{"compound": "ordered W0.75Mo0.25Si2", "space_group": "Cmmm, no. 65", "system": "(100) biaxial strain, ε = +1%", "method": "r2SCAN", "elastic strain energy [meV atom⁻¹]": 4.772, "direction-averaged in-plane stress σ_ip (positive for tension) [GPa]": 5.663}
{"compound": "hexagonal lanthanum oxide", "space_group": "P-3m1, no. 164", "system": "-2% [1-100] uniaxial strain", "method": "PBE", "elastic strain energy [meV atom⁻¹]": 1.582, "uniaxial stress (tension positive) [GPa]": -1.593}
{"compound": "Ta2VN3", "space_group": "P-6", "system": "-2.25% biaxial strain in the (0001) plane", "method": "LAK", "elastic strain energy [meV atom⁻¹]": 24.04, "direction-averaged in-plane stress σ_ip (positive for tension) [GPa]": -16.04}
{"compound": "Rb2CaHfSe4", "space_group": "C2/m, no. 12", "system": "+1.2% [100] uniaxial strain", "method": "PBEsol", "elastic strain energy [meV atom⁻¹]": 0.695, "uniaxial stress (tension positive) [GPa]": 0.690}